r²SCAN run on hexagonal La2O3 (P-3m1), In migration by the interstitial mechanism, path: the lowest for long-range travel within one plane, charge +1 (remark: a rival form or path lies close; not checked against measurements) finished: migration barrier at a hydrostatic volume change of -1.5% = 1.016 eV, migration barrier at a hydrostatic volume change of +1.5% = 0.583 eV, migration barrier at -2% biaxial strain in the (001) plane = 0.429 eV, migration barrier at +2% biaxial strain in the (001) plane = 1.161 eV, migration barrier at -1% strain under uniaxial stress along [100] in the most favourable orientation = 0.689 eV, migration barrier at +1% strain under uniaxial stress along [100] in the most favourable orientation = 0.820 eV
r²SCAN run on ZnSe (zinc selenide), H interstitial migration, path: the lowest for long-range travel, charge +1 (remark: not checked against measurements) finished: migration barrier at a hydrostatic volume change of -1.5% = 0.498 eV, migration barrier at a hydrostatic volume change of +1.5% = 0.574 eV, migration barrier at +2% biaxial strain in the (001) plane in the most favourable orientation = 0.551 eV, migration barrier at -1% strain under uniaxial stress along [110] in the most favourable orientation = 0.489 eV, migration barrier at +1% strain under uniaxial stress along [110] in the most favourable orientation = 0.548 eV
r²SCAN run on AlN (aluminum nitride), Na interstitial migration, path: the lowest for long-range travel within one plane, charge +1 (remark: depends on the cell's size; not checked against measurements) finished: migration barrier at a hydrostatic volume change of -1.5% = 1.527 eV, migration barrier at a hydrostatic volume change of +1.5% = 1.359 eV, migration barrier at -2% biaxial strain in the (001) plane = 1.219 eV, migration barrier at +2% biaxial strain in the (001) plane = 1.628 eV, migration barrier at -1% strain under uniaxial stress along [100] in the most favourable orientation = 1.400 eV, migration barrier at +1% strain under uniaxial stress along [100] in the most favourable orientation = 1.477 eV
r²SCAN run on bixbyite indium oxide (Ia-3, cubic), Y–vacancy pair moving on the In sublattice, path: the lowest for long-range travel, charge -3 (remark: a rival form or path lies close; not checked against measurements) finished: migration barrier at a hydrostatic volume change of -1.5% = 2.331 eV, migration barrier at a hydrostatic volume change of +1.5% = 2.371 eV, migration barrier at -2% biaxial strain in the (001) plane in the most favourable orientation = 2.032 eV, migration barrier at +2% biaxial strain in the (001) plane in the most favourable orientation = 2.096 eV, migration barrier at -1% strain under uniaxial stress along [110] in the most favourable orientation = 2.298 eV, migration barrier at +1% strain under uniaxial stress along [110] in the most favourable orientation = 2.334 eV
GGA-PBEsol run on WC-type tantalum nitride, Ge–vacancy pair moving on the Ta sublattice, path: the lowest for long-range travel within one plane (remark: a rival form or path lies close; a doubtful electronic state; not checked against measurements) finished: migration barrier at a hydrostatic volume change of -1.5% = 3.063 eV, migration barrier at a hydrostatic volume change of +1.5% = 2.834 eV, migration barrier at -2% biaxial strain in the (001) plane = 3.156 eV, migration barrier at +2% biaxial strain in the (001) plane = 2.659 eV, migration barrier at -1% strain under uniaxial stress along [100] in the most favourable orientation = 2.935 eV, migration barrier at +1% strain under uniaxial stress along [100] in the most favourable orientation = 2.878 eV
r²SCAN run on β-gallium oxide, P interstitial migration, path: the lowest for long-range travel along one line, charge +3 (remark: a rival form or path lies close; not checked against measurements) finished: migration barrier at a hydrostatic volume change of -1.5% = 1.863 eV, migration barrier at a hydrostatic volume change of +1.5% = 2.130 eV, migration barrier at -2% biaxial strain in the (001) plane = 1.571 eV, migration barrier at +2% biaxial strain in the (001) plane = 2.449 eV, migration barrier at -1% strain under uniaxial stress along [100] = 1.968 eV, migration barrier at +1% strain under uniaxial stress along [100] = 2.025 eV
r²SCAN run on monoclinic hafnium oxide (P21/c, monoclinic), N–vacancy pair moving on the O sublattice, path: the lowest for long-range travel along one line, charge -1 (remark: a rival form or path lies close; not checked against measurements) finished: migration barrier at a hydrostatic volume change of -1.5% = 3.230 eV, migration barrier at a hydrostatic volume change of +1.5% = 3.284 eV, migration barrier at -2% biaxial strain in the (001) plane = 3.233 eV, migration barrier at +2% biaxial strain in the (001) plane = 3.227 eV, migration barrier at -1% strain under uniaxial stress along [100] = 3.248 eV, migration barrier at +1% strain under uniaxial stress along [100] = 3.259 eV
r²SCAN run on m-zirconia, Ti interstitial migration, path: the lowest for long-range travel along one line, charge +2 (remark: a change of spin could lower the barrier; a rival form or path lies close; not checked against measurements) finished: migration barrier at a hydrostatic volume change of -1.5% = 2.845 eV, migration barrier at a hydrostatic volume change of +1.5% = 2.415 eV, migration barrier at -2% biaxial strain in the (001) plane = 2.531 eV, migration barrier at +2% biaxial strain in the (001) plane = 2.503 eV, migration barrier at -1% strain under uniaxial stress along [100] = 2.745 eV, migration barrier at +1% strain under uniaxial stress along [100] = 2.521 eV
GGA-PBEsol run on MnP-type nickel monosilicide, Zr–vacancy pair moving on the Ni sublattice, path: the lowest for long-range travel along one line (remark: a rival form or path lies close; not checked against measurements) finished: migration barrier at a hydrostatic volume change of -1.5% = 2.327 eV, migration barrier at a hydrostatic volume change of +1.5% = 2.092 eV, migration barrier at -2% biaxial strain in the (001) plane = 2.602 eV, migration barrier at +2% biaxial strain in the (001) plane = 1.840 eV, migration barrier at -1% strain under uniaxial stress along [100] = 2.394 eV, migration barrier at +1% strain under uniaxial stress along [100] = 2.055 eV
r²SCAN run on 4H-silicon carbide, S–vacancy pair moving on the Si sublattice, path: the lowest for long-range travel within one plane, charge -2 (remark: a rival form or path lies close; not checked against measurements) finished: migration barrier at a hydrostatic volume change of -1.5% = 4.566 eV, migration barrier at a hydrostatic volume change of +1.5% = 4.518 eV, migration barrier at -2% biaxial strain in the (001) plane = 4.657 eV, migration barrier at +2% biaxial strain in the (001) plane = 4.420 eV, migration barrier at -1% strain under uniaxial stress along [100] in the most favourable orientation = 4.524 eV, migration barrier at +1% strain under uniaxial stress along [100] in the most favourable orientation = 4.505 eV
GGA-PBEsol run on Ru (ruthenium), F interstitial migration, path: the lowest for long-range travel along one line (remark: a rival form or path lies close; this method missed its lab check) finished: migration barrier at a hydrostatic volume change of -1.5% = 0.485 eV, migration barrier at a hydrostatic volume change of +1.5% = 0.489 eV, migration barrier at -2% biaxial strain in the (001) plane = 1.114 eV, migration barrier at +2% biaxial strain in the (001) plane = 0.011 eV, migration barrier at -1% strain under uniaxial stress along [100] = 0.590 eV, migration barrier at +1% strain under uniaxial stress along [100] = 0.388 eV
r²SCAN run on rutile tin dioxide (P42/mnm, tetragonal), As interstitial migration, path: the lowest for long-range travel, charge +3 (remark: depends on the cell's size; a rival form or path lies close; not checked against measurements) finished: migration barrier at a hydrostatic volume change of -1.5% = 1.612 eV, migration barrier at a hydrostatic volume change of +1.5% = 1.655 eV, migration barrier at -2% biaxial strain in the (001) plane = 1.128 eV, migration barrier at +2% biaxial strain in the (001) plane = 2.124 eV, migration barrier at -1% strain under uniaxial stress along [100] in the most favourable orientation = 1.647 eV, migration barrier at +1% strain under uniaxial stress along [100] in the most favourable orientation = 1.742 eV
r²SCAN run on Si (silicon), Fe interstitial migration, path: the lowest for long-range travel, charge 0 (remark: this method missed its lab check) finished: migration barrier at a hydrostatic volume change of -1.5% = 0.786 eV, migration barrier at a hydrostatic volume change of +1.5% = 0.673 eV, migration barrier at -2% biaxial strain in the (001) plane in the most favourable orientation = 0.816 eV, migration barrier at +2% biaxial strain in the (001) plane in the most favourable orientation = 0.627 eV, migration barrier at -1% strain under uniaxial stress along [110] in the most favourable orientation = 0.741 eV, migration barrier at +1% strain under uniaxial stress along [110] in the most favourable orientation = 0.693 eV
r²SCAN run on CaF2 (calcium fluoride) (Fm-3m, cubic), Li interstitial migration, path: the lowest for long-range travel, charge +1 (remark: not checked against measurements) finished: migration barrier at a hydrostatic volume change of -1.5% = 1.311 eV, migration barrier at a hydrostatic volume change of +1.5% = 1.146 eV, migration barrier at -2% biaxial strain in the (001) plane in the most favourable orientation = 1.365 eV, migration barrier at +2% biaxial strain in the (001) plane in the most favourable orientation = 1.043 eV, migration barrier at -1% strain under uniaxial stress along [110] in the most favourable orientation = 1.203 eV, migration barrier at +1% strain under uniaxial stress along [110] in the most favourable orientation = 1.162 eV
r²SCAN run on α-alumina, Sc–vacancy pair moving on the Al sublattice, path: the lowest for long-range travel, charge -3 (remark: a rival form or path lies close; not checked against measurements) finished: migration barrier at a hydrostatic volume change of -1.5% = 2.594 eV, migration barrier at a hydrostatic volume change of +1.5% = 2.361 eV, migration barrier at -2% biaxial strain in the (001) plane = 2.640 eV, migration barrier at +2% biaxial strain in the (001) plane = 2.263 eV, migration barrier at -1% strain under uniaxial stress along [100] in the most favourable orientation = 2.418 eV, migration barrier at +1% strain under uniaxial stress along [100] in the most favourable orientation = 2.360 eV
r²SCAN run on beta-Si3N4 (P63/m), Pd migration by the interstitial mechanism, path: the lowest for long-range travel along one line, charge 0 (remark: not checked against measurements) finished: migration barrier at a hydrostatic volume change of -1.5% = 0.276 eV, migration barrier at a hydrostatic volume change of +1.5% = 0.269 eV, migration barrier at -2% biaxial strain in the (001) plane = 0.322 eV, migration barrier at +2% biaxial strain in the (001) plane = 0.227 eV, migration barrier at -1% strain under uniaxial stress along [100] = 0.278 eV, migration barrier at +1% strain under uniaxial stress along [100] = 0.265 eV